Formula; System; Theory; Energy relative to the unstrained cell [meV/atom]; Mean in-plane stress, positive in tension [GPa]
8H-SiC; +1% (0001) biaxial strain, out-of-plane dimension fixed; r2SCAN meta-GGA; 3.907; 6.045